Calculations on initially clean Pd(111) after adsorption of 15.3 O atoms per nm² (A = 0.79 nm² per surface cell) with RPBE//r2SCAN+rVV10 (remark: a rebuilt layer, which a real surface needn't reach; its electronic state is in doubt; r2SCAN+rVV10 missed its lab check on level shifts; r2SCAN+rVV10's magnetism here may be an artefact) yield a work function of 6.13 eV and a change in work function from the unmodified surface of 1.11 eV.
Calculations on a freestanding 1.48 nm (112̄0) film of Al₃Pd₂ [P3̄m1] (number of atomic layers N = 7) with PBEsol on rescaled r2SCAN geometries (remark: this method missed its lab check on elements' work functions) yield a work function of 4.77 eV.